DFT results

formula	symmetry	system	measured	theory	remark	result
LaBe	Pm-3m	-	-	GGA-PBEsol	-	density of states within about 0.2 eV of the Fermi energy 0.841 states/eV per atom; ⟨vF⟩ 4.860 10⁵ m/s
L12 AgAu₃	No. 221	(001)-plane biaxial strain: +0.5%	-	PBE+SOC	-	density of states within about 0.2 eV of the Fermi energy 0.279 states/eV per atom; ⟨vF⟩ 9.296 10⁵ m/s; strain energy per atom 0.335 meV/atom; mean in-plane stress σ∥ (positive = tensile) 0.527 GPa
MgCu2-type SrAl₂	No. 227	-	-	GGA-PBEsol	-	density of states within about 0.2 eV of the Fermi energy 0.512 states/eV per atom
GaAl₂As₂Bi	No. 156	lattice fixed to that of GaAl₂As₂Sb	-	GGA-PBEsol	-	density of states within about 0.2 eV of the Fermi energy 0.045 states/eV per atom; G_Hill 30.54 GPa; aggregate Young's modulus Y (VRH) 79.42 GPa; c11 111.2 GPa; c12 46.88 GPa; c13 38.06 GPa
LiPtF₆	No. 148	(0001)-plane biaxial strain: +0.75%	-	GGA-PBE	-	density of states within about 0.2 eV of the Fermi energy 0.982 states/eV per atom; strain energy per atom 0.219 meV/atom; mean in-plane stress σ∥ (positive = tensile) 0.230 GPa
CoFe	No. 221	uniaxial strain ε = -2% along [111]	unstrained CoFe (Pm-3m): ordered moment 2.8 μB (for Fe, ordered alloy, approximate, neutron diffraction and magnetization)	rSCAN	-	density of states within about 0.2 eV of the Fermi energy 0.388 states/eV per atom; ⟨vF⟩ 5.488 10⁵ m/s; near-EF spin polarization -29.49 %; largest single-site spin moment (m_max) 3.025 μB; strain energy per atom 4.891 meV/atom; σ_uniaxial (tensile > 0) -7.326 GPa
cubic perovskite BaMoO₃	-	-	shear modulus 94 GPa (cubic perovskite)	GGA-PBEsol	-	density of states within about 0.2 eV of the Fermi energy 0.367 states/eV per atom; G_Hill 97.43 GPa; aggregate Young's modulus Y (VRH) 251.5 GPa; c11 344.7 GPa; c12 128.1 GPa; c44 90.79 GPa
Mn₂FeNi₃	No. 47	-	-	GGA-PBEsol	doubtful	density of states within about 0.2 eV of the Fermi energy 1.250 states/eV per atom; near-EF spin polarization 33.12 %
W₂CoNiSi₂	No. 166	-	-	WC	-	density of states within about 0.2 eV of the Fermi energy 0.504 states/eV per atom; near-EF spin polarization 14.71 %; largest single-site spin moment (m_max) 0.875 μB
HgGaO₂	No. 99	-	-	r2SCAN+D4	-	density of states within about 0.2 eV of the Fermi energy 0.350 states/eV per atom; ⟨vF⟩ 4.356 10⁵ m/s
NiAs-type VS	-	-	-	GGA-PBEsol	-	density of states within about 0.2 eV of the Fermi energy 0.715 states/eV per atom; ⟨vF⟩ 3.774 10⁵ m/s
Si	No. 139	relaxed from Immm	-	RPBE	-	density of states within about 0.2 eV of the Fermi energy 0.401 states/eV per atom; ⟨vF⟩ 17.86 10⁵ m/s
W₂Al₃	No. 69	-	-	RPBE	-	density of states within about 0.2 eV of the Fermi energy 0.478 states/eV per atom
GeSiSb₂Cl₂	No. 25	lattice fixed to that of GeSiBi₂Cl₂	-	r2SCAN+rVV10	-	density of states within about 0.2 eV of the Fermi energy 0.341 states/eV per atom
TaGe	No. 216	-	-	LDA+SOC	-	density of states within about 0.2 eV of the Fermi energy 0.888 states/eV per atom; ⟨vF⟩ 3.452 10⁵ m/s
Zr₂NbRu₃Si₃	No. 38	uniaxial strain ε = -3% along [010]	-	MS2	-	density of states within about 0.2 eV of the Fermi energy 0.564 states/eV per atom
WReSSe₃	-	two-dimensional crystal	-	r2SCAN meta-GGA	-	density of states within about 0.2 eV of the Fermi energy 0.391 states/eV per atom
AuSn₄	No. 68	-	-	PW91	-	density of states within about 0.2 eV of the Fermi energy 0.410 states/eV per atom
VOS	No. 65	-	-	GGA-PBEsol	-	density of states within about 0.2 eV of the Fermi energy 0.539 states/eV per atom; near-EF spin polarization 38.04 %; largest single-site spin moment (m_max) 1.195 μB
ZrTaTi₂Si₄	No. 25	under 12 GPa	-	GGA-PBEsol	-	density of states within about 0.2 eV of the Fermi energy 0.499 states/eV per atom
MoNbRu₂	No. 139	-	-	GGA-PBE	-	density of states within about 0.2 eV of the Fermi energy 1.208 states/eV per atom; ⟨vF⟩ 4.547 10⁵ m/s
Hf₄SeS₃Te₄	-	two-dimensional crystal	-	r2SCAN meta-GGA	-	density of states within about 0.2 eV of the Fermi energy 0.132 states/eV per atom
PtPdGeSi	Pm	+2.4% uniaxial strain along [100]	-	DFT-LDA	-	density of states within about 0.2 eV of the Fermi energy 0.282 states/eV per atom
Heusler Ru₂FeSi	-	lattice fixed to that of Ru₂GeSi	-	r2SCAN meta-GGA	doubtful	density of states within about 0.2 eV of the Fermi energy 0.473 states/eV per atom